- GaAl3N2P2 in Pm, Se substituting for P (next to 2 Al and 2 Ga), 1 in 8: GGA-PBE (remark: doubtful) total spin magnetic moment of the cell 0.282 μ_B, largest local magnetic moment (spin contribution) 0.008 μ_B
- xenotime yttrium orthophosphate, fluorine at the oxygen position (FO), site fraction 1/24: GGA-PBEsol total spin magnetic moment of the cell 1 μ_B, largest local magnetic moment (spin contribution) 0.122 μ_B
- ordered BaZr0.5Ti0.5O3 in Fm-3m, No. 225, tantalum at the zirconium position (TaZr), site fraction 1/4: PBE+U (remark: doubtful) total spin magnetic moment of the cell 0.000 μ_B, largest local magnetic moment (spin contribution) 0.000 μ_B
- Zn3SSeTe in P3m1, No. 156, antimony at the selenium position (SbSe), site fraction 1/4: RPBE (remark: doubtful: the moment doesn't fit the electron count, so bands are partly filled on this k-mesh) total spin magnetic moment of the cell 0.549 μ_B, largest local magnetic moment (spin contribution) 0.094 μ_B